Computed values

Q: What does DFT-r2SCAN give for BaRh<sub>2</sub> (#227)?
A: The d(log moment)/d(log volume) is 1.95 and the bulk modulus B is 105 GPa.

Q: What does DFT-r2SCAN give for BaCeAcN<sub>3</sub> (#11)?
A: The Ce–N nearest-neighbor distance is 2.29 angstrom, the Ac–N nearest-neighbor distance is 2.61 angstrom and the Ba–N nearest-neighbor distance is 2.92 angstrom.

Q: What does DFT-r2SCAN give for Cu<sub>3</sub>Ag<sub>2</sub>Ga<sub>8</sub> (#10)?
A: The imaginary dielectric function ε<sub>2</sub> (interband only) at 3 eV is 10 and the imaginary dielectric function ε<sub>2</sub> (interband only) at 5 eV is 4.4.

Task: estimate the DFT-r2SCAN result for Li<sub>2</sub>AlF<sub>6</sub> (#136).
Answer: net spin moment 0.11 μB/atom